Computed values

HSE gives As on N's site in beta-Si3N4 in P63/m (on the N site with 3 Si neighbours at a mean 1.74 Å, net spin 1 μB at charge -3 and 0 μB at charge -4) (remark: it has rearranged away from the named sites; one charge is never the lowest (negative U); an unsure charge correction; such energies were too low in their lab check) a vertical electron photoionization energy of the defect in charge state -4 of 1.73 eV and a vertical emission energy for radiative capture of a hole by the defect in charge state -4 of 4.04 eV.
TASK on r2SCAN+rVV10 geometries gives ferroelectric t-PbTiO₃(001) (P4mm) between (001)-oriented platinum plates with no voltage across them (17 cation planes thick, ending in PbO, fcc Pt strained to fit the film, single domain, with Ba in place of all the outermost cations at its top interface, polarized toward the top interface) (remark: not checked against measurements; carriers spilled into the film in r2SCAN+rVV10, so barriers and fields reflect a pinned band edge, not the interface) an electric field across the film thickness (negative when opposing the polarisation) of -4.4 MV/cm.